Simulation summary

1. gaseous SiMe3(OMe)⁺, doublet, cation of: methoxytrimethylsilane: ωB97X-D3(BJ) Hirshfeld charge on the Si atom 0.55 e, least positive Hirshfeld charge on one methyl ligand 0.07 e, most positive Hirshfeld charge on one methyl ligand 0.30 e, Hirshfeld charge on the methoxo ligand 0.03 e, Hirshfeld spin population on the Si atom 0.13, lowest Hirshfeld spin population on one methyl ligand 0.05
2. Mo atom dissolved interstitially in amorphous SiBCN with 8% H content, q = +1, cell-to-cell mean: r2SCAN meta-GGA (remark: the glass is a bond-switching model; the guest binds to a flaw of the glass in some cells) Bader charge of Mo (at the start of migration) 1.37 e, net spin moment (at the start of migration) 1.7 μB, distance from Mo to its nearest atom (at the start of migration) 2.01 Å, strain energy of the glass (at the start of migration) 3.10 eV
3. gas-phase dissociation CuCp(SMe2) → CuCp + Me2S: PBE0-D3(BJ)//ωB97X-D3(BJ) (remark: not checked against measurements) bond dissociation energy at 0 K 1.68 eV
4. amorphous Ga-Zn mixed oxide with a molar Ga-to-Zn ratio of 1:5, O atom (bonded to 4 Zn; 2.99 Å from the defect) at an O vacancy holding one H (charge -1; as H on metal; the missing O was bonded to 1 Ga and 2 Zn; nearest metals Zn at 1.8 Å, Zn at 2.1 Å, Zn at 2.7 Å, Zn at 2.7 Å and Ga at 2.9 Å): r2SCAN meta-GGA (remark: not checked against measurements; a learned potential made the glass; metals trap two of the electrons, and in HSE06 such forms are almost never as stable as charge +1; without the cell's charged background, about 0.2 eV higher per unit of positive charge; with the core hole its sign may differ) initial-state O 1s binding-energy shift (relative to its element's mean in the defect-free film) -0.43 eV, initial-state O 1s binding-energy shift (relative to the same atom without the defect) -0.04 eV
5. one Na atom on free-standing monolayer h-BN with a four-atom hole (one N and its three neighbours) whose 6 rim atoms are replaced by O, where it lands, in a periodic sheet of 68 atoms: HSE06+rVV10 on r2SCAN+rVV10 geometries highest filled level relative to the vacuum (on the atom's side) -1.91 eV, lowest empty level relative to the vacuum (on the atom's side) -1.61 eV
6. dissociative electron attachment to gas-phase NiBr(NH2) producing NiBr⁻ and NH2: PBE0-D3(BJ)//ωB97X-D3(BJ) (remark: not checked against measurements; a ground state's spin is unsure) thermochemical threshold energy at 0 K 1.63 eV
7. Si(100)-(2×1), with one H on each dimer atom, then modified (added HF: 1.7 per nm²), recoil ejection of F from the surface, kick along the outward normal to the F atom, which has 1 F-Si bond to the surface and lies 0.13 Å below the highest atom, 1.18 nm² cell at 0 K: r2SCAN meta-GGA length of its F-Si bond to the surface (before the kick) 1.60 Å, Bader charge of the kicked F (before the kick) -0.85 e
8. F-43m InAs with [Mg_In] = 1.1×10²¹ cm⁻³ (6.25% of In sites), regular array of uncharged dopant atoms, r2SCAN+rVV10-optimized cell of the undoped host, spin-orbit effects omitted: LAK on r2SCAN geometries (remark: not checked against measurements) dopant scattering potential for holes (rms matrix element times cell volume, between states 0.73 Å⁻¹ apart and 0.26 eV from the band edge) 18 eV Å³